Simulation summary

[r2SCAN+rVV10] a free-standing (-111) film of 5 cation layers cut from monoclinic (P21/c) Hf0.5Zr0.5O2, Hf and Zr in alternate planes, with 2 H2O taken up on each face per 44 Å² cell (remark: not checked against measurements): diagonal component of the surface stress tensor along the 6.73 Å cell edge (tension positive) = 1.79 N/m, in-plane surface stress normal to the 6.73 Å lattice vector (positive = tensile) = 2.14 N/m, absolute shear surface stress along the 6.73 Å lattice vector = 0.65 N/m